DFT-HSE06 run on amorphous TiO2, Cl on O's site, mean over sites, Fermi level at the valence band's top, against Cl2 molecules and O2 molecules (remark: this method failed its lab check; a learned potential made the glass) finished: formation energy of the defect with charge +1 = -0.78 eV, formation energy of the defect with charge 0 = 2.81 eV
DFT-r2SCAN run on a-SiO₂, tantalum substituting for silicon, average over sites, Fermi level at the valence band maximum, μ_Ta from bcc Ta and μ_Si from elemental Si (remark: the same calculation in HSE06 failed its lab check; a learned potential made the glass) finished: formation energy of the defect with charge +1 = -1.70 eV, formation energy of the defect with charge 0 = 2.08 eV, formation energy of the defect with charge -1 = 7.22 eV
DFT-r2SCAN run on a-InGaZnO₄, arsenic substituting for gallium, site-averaged, EF at VBM, chemical potentials referenced to black As and α-Ga (remark: the same calculation in HSE06 failed its lab check; a learned potential made the glass) finished: formation energy of the defect with charge +2 = -0.44 eV, formation energy of the defect with charge +1 = 1.54 eV, formation energy of the defect with charge 0 = 2.38 eV
DFT-r2SCAN run on a-ZrO₂, sulfur substituting for zirconium, mean over sites, Fermi level at the valence band's top, against orthorhombic S8 and ω-Zr (remark: the same calculation in HSE06 failed its lab check; a learned potential made the glass) finished: formation energy of the defect with charge +2 = 5.12 eV, formation energy of the defect with charge +1 = 8.10 eV, formation energy of the defect with charge 0 = 8.63 eV, formation energy of the defect with charge -1 = 11.68 eV
DFT-r2SCAN run on amorphous Al2O3, interstitial N, mean over sites, Fermi level at the valence band's top, against N2 molecules (remark: the same calculation in HSE06 failed its lab check; a learned potential made the glass) finished: formation energy of the defect with charge +1 = 3.28 eV, formation energy of the defect with charge 0 = 4.09 eV, formation energy of the defect with charge -1 = 6.00 eV, formation energy of the defect with charge -2 = 8.22 eV, formation energy of the defect with charge -3 = 10.96 eV
DFT-HSE06 run on a-La₂Hf₂O₇, oxygen-site vacancy, site-averaged, EF − E_VBM = 0, O₂ molecules as the reservoir (remark: this method failed its lab check; a learned potential made the glass) finished: formation energy of the defect with charge +2 = -1.58 eV, formation energy of the defect with charge +1 = 2.19 eV, formation energy of the defect with charge 0 = 6.28 eV, formation energy of the defect with charge -1 = 10.88 eV, formation energy of the defect with charge -2 = 15.66 eV
DFT-r2SCAN run on amorphous Si2N2O, F on O's site, mean over sites, Fermi level at the valence band's top, against F2 molecules and O2 molecules (remark: the same calculation in HSE06 failed its lab check in oxides; a learned potential made the glass) finished: formation energy of the defect with charge +1 = -0.19 eV, formation energy of the defect with charge 0 = 2.05 eV, formation energy of the defect with charge -1 = 4.13 eV
DFT-r2SCAN run on a-Ta₂O₅, carbon interstitial defect, mean of the sampled sites, Fermi energy at the valence band edge, relative to graphitic carbon (remark: the same calculation in HSE06 failed its lab check; a learned potential made the glass) finished: formation energy of the defect with charge +4 = -6.55 eV, formation energy of the defect with charge +3 = -3.36 eV, formation energy of the defect with charge +2 = -2.14 eV, formation energy of the defect with charge +1 = 0.99 eV, formation energy of the defect with charge 0 = 3.92 eV, formation energy of the defect with charge -1 = 6.92 eV